First-principles data

W2Fe3Co (P63/mmc) / r2SCAN / interband ε2 (0.5 eV) 98 / interband ε2 (0.75 eV) 68 / interband ε2 (1 eV) 45 / interband ε2 (1.25 eV) 39 / interband ε2 (1.5 eV) 36 / interband ε2 (2 eV) 33
Hf4TiC5 (#87) / r2SCAN / interband ε2 (0.5 eV) 27 / interband ε2 (0.75 eV) 32 / interband ε2 (1 eV) 26 / interband ε2 (1.25 eV) 20 / interband ε2 (1.5 eV) 17 / interband ε2 (2 eV) 15
Ca2PbVCl8 (#10) / r²SCAN+U+rVV10 / energy of formation -2.07 eV/atom
CsRhF6 (R-3) / r2SCAN / volume 17.4 Å³/atom
ZrTiW (#74) / r2SCAN / electrons per atom (filled shells, Zr 4d) 3.1 / band centre from the Fermi level (filled shells, Zr 4d) -1.15 eV / electrons per atom (filled shells, Ti 3d) 2.8 / band centre from the Fermi level (filled shells, Ti 3d) -1.16 eV / electrons per atom (filled shells, W 5d) 5.2 / band centre from the Fermi level (filled shells, W 5d) -1.69 eV
RbK2CuF8 (#10) / r2SCAN / net moment 0.00 μB/atom
LaFeGe3 (#65) / r2SCAN / electrons per atom (filled shells, La 5d) 2.2 / band centre from the Fermi level (filled shells, La 5d) -2.61 eV / electrons per atom (filled shells, La 4f) 0.2 / band centre from the Fermi level (filled shells, La 4f) -1.73 eV / electrons per atom (filled shells, Fe 3d) 6.8 / band centre from the Fermi level (filled shells, Fe 3d) -2.28 eV
yttrium oxyorthogermanate (#62) / r2SCAN / hole mass (along b) 1.6 m_e / hole mass (along c) 2.9 m_e
C3H2N2O3 (#14) / r²SCAN+rVV10 / energy of formation -0.68 eV/atom
AgNiF3 (#63) / r²SCAN+U / electrons per atom (filled shells, Ag 4d) 10 / band centre from the valence band top (filled shells, Ag 4d) -0.66 eV / electrons per atom (filled shells, Ni 3d) 8.2 / band centre from the valence band top (filled shells, Ni 3d) -2.41 eV / electrons per atom (filled shells, F 2p) 5.7 / band centre from the valence band top (filled shells, F 2p) -3.84 eV
MnCoP2 (#26) / r2SCAN / log moment slope with log volume 3.06 / hydrostatic bulk modulus 159 GPa
P2Se (#6) / r²SCAN+rVV10 shifted to the HSE06 gap / refractive index at 589 nm (at 34° from a) 2.95 / refractive index at 589 nm (along b) 3.46 / refractive index at 589 nm (at 43° from c) 3.52
PdTiSe4 (#10) / r²SCAN+rVV10 (remark: metallic, and in good metals electrons carry most of the heat) / bulk over shear modulus 2.04 / longitudinal sound speed 3.12 km/s / transverse sound speed 1.70 km/s / mean sound speed 1.90 km/s / Debye temperature 202 K / minimum lattice thermal conductivity 0.47 W/(m K)
Th9PaO20 (P-1) / HSE06 / sizes of the largest moments within atomic spheres (Pa) 0.80 μB
NdNi2In (#51) / r2SCAN / elastic constant (C11) 161 GPa / elastic constant (C12) 67.8 GPa / elastic constant (C13) 37.9 GPa / elastic constant (C22) 156 GPa / elastic constant (C23) 72.3 GPa / elastic constant (C33) 149 GPa
La2Ni3AgSb4 (#115) / r2SCAN / colour CIELAB (L*) 76 / colour CIELAB (a*) 0.00 / colour CIELAB (b*) 6 / colour CIELAB (C*) 6